crystal, space group, system, method, remark, result
Ag2S3Se2Sr2Zr, No. 12, -, SevenNet-0+D3(BJ) (machine-learned potential), -, shear modulus (Hill average) 21.03 GPa; Young's modulus (Hill average) 56.44 GPa; highest zone-centre vibration of the computed cell 286.2 cm⁻¹; energy of mixing from Sr2Ag2ZrS5 and Sr2Ag2ZrSe5 in the C2/m structure -1.797 meV/atom; Poisson's ratio (Hill average) 0.342; longitudinal speed of sound in a polycrystal 4.053 km/s
LiMgPdSn-type CoFeSnTi, -, "(110) facet, film thickness 8.5 Å", SOGGA, -, density of states within about 0.2 eV of the Fermi level 1.064 states/eV per atom; spin polarisation near the Fermi level -24.55 %; largest spin moment on one atom 2.312 μB
Al4As6BIn, No. 156, "substitutional Sn on the In site, site fraction 1/4", PBEsol+D3(BJ), doubtful: it includes the strain energy of another functional's geometry, substitution energy 0.59 eV
Pd8As2P, P-1, -, r²SCAN, -, lattice constant a 4.094 Å; lattice constant b 5.898 Å; lattice constant c 7.633 Å